Computed values

| formula | symmetry | system | experimental value | functional | remark | result |
|---|---|---|---|---|---|---|
| trigonal HfVBr6 | P-31m | spin spiral, turn angle 120° | - | DFT-LDA | - | largest local spin magnetic moment μ_spin 2.281 μ_B; energy with respect to the calculation started from parallel spins -49.65 meV per V atom |
| VTiMoS6 | P3m1 | on the lattice of WTiMoS6 | - | HSEsol | - | largest local spin magnetic moment μ_spin 1.116 μ_B |
| tetragonal Cs2NiF5 | P4/mmm | - | - | rMS-RPBEl | - | largest local spin magnetic moment μ_spin 0.774 μ_B |
| monoclinic manganese monoxide (MnO) | Cm | - | MnO (Fm-3m): ordered moment 4.79 μB (for Mn) | DFT (PBEsol) | - | largest local spin magnetic moment μ_spin 4.034 μ_B |
| orthorhombic Sr2CuF6 | Cmce | - | - | DFT (PBEsol) | - | largest local spin magnetic moment μ_spin 0.700 μ_B |
| tetragonal CrHfF6 | I4/mmm | AFM stacking of FM (001) layers | - | PBEsol+U | - | largest local spin magnetic moment μ_spin 3.750 μ_B |
| C14H24N2NiO15P4 | C2/c | at 1.5 GPa | - | M08-SO | - | largest local spin magnetic moment μ_spin 1.730 μ_B |
| tetragonal MoSn2O6 | P42/mnm | - | - | LAK | - | largest local spin magnetic moment μ_spin 1.713 μ_B |
| cubic ZrMnIrSn | F-43m | same cell size and shape as TiMnIrSn | - | SCAN | - | largest local spin magnetic moment μ_spin 0.000 μ_B |
| trigonal MgMnF6 | P312 | - | - | DFT (PBEsol) | - | largest local spin magnetic moment μ_spin 2.679 μ_B; magnetocrystalline anisotropy per atom (positive favours an easy axis over an easy plane) -0.009 meV per atom; magnetocrystalline anisotropy energy density (positive for an easy axis) -0.130 MJ/m³; orbital magnetic moment of the most magnetic element -0.024 μ_B |
| α-oxygen | - | uniaxial strain ε = +2% along [010] | - | DFT-LDA | - | largest local spin magnetic moment μ_spin 1.000 μ_B |
| trippkeite copper(II) metaarsenite | - | (110)-plane biaxial strain: -1.5% | - | rev-vdW-DF2 | - | largest local spin magnetic moment μ_spin 0.608 μ_B; E_strained − E_unstrained 2.766 meV per atom; average in-plane normal stress (+ tensile, − compressive) -1.790 GPa |
| triclinic MnC18N5H16O4 | P-1 | uniaxial strain ε = +1.5% along [001] | - | r²SCAN+SOC | - | largest local spin magnetic moment μ_spin 3.643 μ_B; highest atom-resolved orbital moment m_L in absolute value 0.016 μ_B |
| tetragonal PdFeCl4 | I-4 | ↑↑↓↓ | - | rMS-RPBEl | - | largest local spin magnetic moment μ_spin 3.491 μ_B; energy relative to the FM-initialized state 4.111 meV per Fe atom |
| hexagonal vanadium disulfide (VS2) | P63/mmc | same cell size and shape as NbS2 | - | HSE06+D3(BJ) | - | largest local spin magnetic moment μ_spin 1.255 μ_B |
| monoclinic RbCrI3 | C2/m | AFM stacking of FM (001) layers | - | DFT (PBEsol) | - | largest local spin magnetic moment μ_spin 3.551 μ_B; ΔE vs. ferromagnetic start 2.84 meV per Cr atom |
| monoclinic Li3CrH6 | C2/m | - | - | DFT-LDA | - | largest local spin magnetic moment μ_spin 2.614 μ_B |
| monoclinic FeCo2S4 | C2/m | - | - | HSE06 hybrid DFT | doubtful: the cell isn't fully relaxed | largest local spin magnetic moment μ_spin 3.558 μ_B |
| Rh2MnIn | P4/mmm | spins up-up-down | - | AM05 | - | largest local spin magnetic moment μ_spin 3.559 μ_B; relative total energy (ferromagnetic start = 0) 28.23 meV per Mn atom |
| cubic Mn2CoCd | F-43m | - | - | HSE12 | not the ground state | largest local spin magnetic moment μ_spin 4.228 μ_B |
| tetragonal Sr2MnGe2OS6 | P-421m | AFM stacking of FM (100) layers | - | EV93 | - | largest local spin magnetic moment μ_spin 4.276 μ_B |
| CuTa2O6 | Cmmm | - | - | HLE17 | - | largest local spin magnetic moment μ_spin 0.590 μ_B |
| TiTaO4 | P21/c | - | - | HSE06 hybrid DFT | - | largest local spin magnetic moment μ_spin 0.857 μ_B |
| rhombohedral Ca2MgRhO6 | R-3 | (0001)-plane biaxial strain: -3.6% | - | HSE06 hybrid DFT | not the ground state | largest local spin magnetic moment μ_spin 1.579 μ_B |